DFT results

Formula & Symmetry & Case & Functional & Remark & Complex binding energy for N$_{O}$[1+] + Vac$_{O}$[2+] → (N$_{O}$-Vac$_{O}$)[3+] (positive = bound) [eV] & Complex binding energy for N$_{O}$[1−] + Vac$_{O}$[2+] → (N$_{O}$-Vac$_{O}$)[1+] (positive = bound) [eV] & Complex binding energy for N$_{O}$[1−] + Vac$_{O}$[1+] → (N$_{O}$-Vac$_{O}$)[0] (positive = bound) [eV] & Complex binding energy for N$_{O}$[1−] + Vac$_{O}$[0] → (N$_{O}$-Vac$_{O}$)[1−] (positive = bound) [eV] & Complex binding energy for N$_{O}$[1−] + Vac$_{O}$[1−] → (N$_{O}$-Vac$_{O}$)[2−] (positive = bound) [eV] & Complex binding energy for N$_{O}$[1−] + Vac$_{O}$[2−] → (N$_{O}$-Vac$_{O}$)[3−] (positive = bound) [eV] \\
\hline
hafnium zirconium oxide (HfZrO$_{4}$) & Pc & N-vacancy pair (N$_{O}$–Vac$_{O}$), ordered mixed crystal & PBE0 & a level of N_O–v_O may be missing & 0.69 & 0.68 & 0.39 & 0.16 & -0.06 & -0.12 \\